Formula, Space group, System, Theory, Remark, Result
yttrium nickel germanide YNi5Ge3, Cmcm, -, r2SCAN, -, density 7.73 g/cm³; energy above competing phases 45 meV/atom; cohesive energy 4.81 eV/atom; states at Fermi level 0.56 per eV per atom
europium manganese silicide EuMnSi, P4/nmm, -, r2SCAN, -, volume 21.6 Å³ per atom
L12 Co3V, -, -, r2SCAN, -, bulk modulus 223 GPa
LaThOF5, P-6m2, "element: F, temperature: 800, vacancies: 0", "PET-MAD, by classical dynamics", an upper limit, "log10 of F's tracer diffusion coefficient (or its upper limit) at 800 K in the perfect crystal, in dynamics under a universal potential -8.35 cm²/s; log10 of F's ionic conductivity (or its upper limit) at 800 K in the perfect crystal, in dynamics under a universal potential -3.32 S/cm"